When c-BAs (+2.25% shear, axes [110] and [001]) is calculated with LDA, the hole mass (harmonic mean over directions) is 0.234 m_e, the energy relative to the unstrained cell is 3.272 meV/atom and the shear stress is 3.474 GPa.
We ran GGA-PBE on Zn6S5Te (Cm, no. 8) and found that its hole mass (harmonic mean over directions) is 0.318 m_e.
We ran LDA on Sn3SiO8 (Immm, no. 71) and found that its hole mass (harmonic mean over directions) is 1.394 m_e.
When Pb2SnZrO6 (P4/mmm, no. 123) is calculated with GGA-PBEsol (remark: doubtful), the hole mass (harmonic mean over directions) is 1.624 m_e.
When Ge2SiN4 (Cc, no. 9) (-2% strain applied along the [010] axis) is calculated with LDA (remark: doubtful), the hole mass (harmonic mean over directions) is 1.333 m_e.
When SnSiO4 (P2, no. 3) (+0.75% strain applied along the [010] axis) is calculated with GGA-PBEsol (remark: doubtful), the hole mass (harmonic mean over directions) is 4.956 m_e.
When MgCdS2 (R3m, no. 160) is calculated with GGA-PBE, the hole mass (harmonic mean over directions) is 0.473 m_e.
We ran revPBE+D3(BJ) on Ga2SeS (P-6m2, no. 187) (-2% strain applied along the [1-100] axis) and found that its hole mass (harmonic mean over directions) is 0.336 m_e.
When TlSbO2 (P4mm, no. 99) is calculated with PBEsol+D3(BJ), the hole mass (harmonic mean over directions) is 0.706 m_e.
We ran GGA-PBEsol on Sc2ZnO4 (R3m, no. 160) and found that its hole mass (harmonic mean over directions) is 1.022 m_e.
When NaLiBi2O6 (R3) is calculated with r²SCAN (remark: doubtful), the hole mass (harmonic mean over directions) is 6.223 m_e.
When Sn2Ge2SSe3 (Pm, no. 6) is calculated with r2SCAN+rVV10, the hole mass (harmonic mean over directions) is 0.432 m_e.